DFT results

Sc2ZnAl2 in P4/mbm, (100) surface, 9.8 Å film / DFT (PBEsol) / work function: 3.53 eV
MnPt5 in C2/m / DFT (PBEsol) (remark: not the ground state) / cell volume per atom: 14.7 Å^3/atom
PtAuGa2 in P-3m1, Si_Ga center, 8.33% Si / HSE06 hybrid DFT / DOS within ~0.4 eV of E_F: 0.304 states/eV per atom
KLi2LuSb2 in P-3m1, (11-20) surface, 6.9 Å film / DFT (PBEsol) / CBM depth below vacuum: 2.71 eV
ilmenite NiTiO3, Fe_Ti center, 1 in 8 / r2SCAN meta-GGA (remark: not the ground state) / calculated E_LUMO − E_HOMO: 0.000 eV
YAu3Ga2 in C2/m, (001) face, 12.7 Å film / DFT-LDA (remark: doubtful: it includes the strain energy of another functional's geometry) / surface energy σ: 1.45 J/m²
In5PAs3Sb in Imm2, (010) surface, 8.7 Å film / HSEsol / CBM depth below vacuum: 3.89 eV
Sn2PtSe6 in R-3, 2D form, 2 layers / vdW-DF3-opt2 / valence band maximum below the vacuum level: 6.13 eV
Cd3HgS4 in Amm2 / DFT (PBEsol) / bulk modulus B: 56 GPa
Ag2Cu3 in P4/nmm / PET-OMAD-S (machine-learned potential) / formation energy: 0.04 eV/atom
Ga4BP4Sb, (11-20) film, about 8 Å thick (on the ordered crystal's own axes), with N for the outermost P / HSE06 hybrid DFT / calculated direct gap E_g,dir: 0.914 eV
YZrAs in I4/mmm, (100) surface, 4.0 Å film / r2SCAN meta-GGA / surface energy σ: 1.46 J/m²
Ag4Zn2Al in Cmmm, Si substituting for Al, 1 in 4 / r2SCAN+SOC (remark: doubtful) / substitution energy: 0.70 eV
Ag2SbS3 in Imm2, (010) face, 11.8 Å film / HSE06 hybrid DFT (remark: doubtful: the cell's symmetry or starting geometry may have kept it from a lower structure) / calculated bandgap energy: 0.00 eV
Mg2HgSe3 in Cc, (010) surface, 12.7 Å film / MACE-MPA-0 (machine-learned potential) / surface energy σ: 0.28 J/m²
rhombohedral La2CoMnO6, (11-20) face, 10.9 Å film / PBEsol+DMFT / calculated bandgap energy: 1.30 eV
FePt3Ga in C2/c, (001) face, 6.6 Å film / DFT (PBEsol) / DOS within ~0.2 eV of E_F: 0.664 states/eV per atom / largest single-site spin moment (m_max): 3.170 μ_B
Ti3B2 in P4/mbm, Zr_Ti center (12-fold site), 1 in 18 / r2SCAN meta-GGA / lattice parameter along the a axis: 6.064 Å / unit cell dimension c: 3.240 Å / mean distance between the dopant and its 12 nearest neighbours: 2.710 Å / relative change in volume per atom: 1.492 %
Hg4Mg8Te7SSe4 in P3m1 / r2SCAN meta-GGA (remark: doubtful: it includes the strain energy of another functional's geometry) / formation energy: -0.84 eV/atom
Ca2PdCuAl4 in Amm2, (010) surface, 4.2 Å film / r2SCAN meta-GGA / work function: 3.08 eV
Zr6AlC4 in P21/m, neutral Al vacancy, 44-atom cell / r2SCAN+SOC / DOS within ~0.4 eV of E_F: 0.394 states/eV per atom
La2RuPt3P4 in P-4m2, Va_La^0 center, 30-atom cell, from the pure elements / OFR2 (remark: doubtful: it includes the strain energy of another functional's geometry) / defect formation energy: 4.66 eV
Pt6Te7I in Pm, middle pair / HISS (remark: doubtful: it includes the strain energy of another functional's geometry) / pair interaction energy E_int (negative values indicate attraction): 0.069 eV
YAlCO in R-3m, (11-20) face, 5.2 Å film / HSE06 hybrid DFT / surface energy σ: 1.99 J/m²
In2Te5 in P1, Si_In center (site 2 of 2), 1 in 8 / SOGGA (remark: doubtful: it includes the strain energy of another functional's geometry) / substitution energy: 1.16 eV
Li6UO6 in R-3m, (10-11) face, 10.3 Å film / HSEsol / CBM depth below vacuum: 1.64 eV
Au2SnBi2 in P21/m, (010) surface, 4.3 Å film / DFT (PBEsol) / surface energy σ: 0.38 J/m²
PdNi2 in P-3m1, (10-10) face, 4.5 Å film / r2SCAN meta-GGA / surface energy σ: 1.92 J/m²
SbAlTe3 in P2_1/m, (010) face, 4.0 Å film / HSE06 hybrid DFT / calculated direct gap E_g,dir: 2.366 eV
YbAl3B4O12 in R32 / r2SCAN meta-GGA / lattice parameter along the a axis: 9.258 Å / unit cell dimension c: 7.171 Å [lab value: a = 9.251, c = 7.189 Å (single crystal, X-ray diffraction)]
Hf2Zr2VS10 in C2/m / rVV10 / lattice parameter along the a axis: 22.07 Å / unit-cell parameter b: 3.636 Å / unit cell dimension c: 8.524 Å
ZrTaSi in P4/nmm, (100) surface, 3.8 Å film / HSE06 hybrid DFT / calculated bandgap energy: 0.00 eV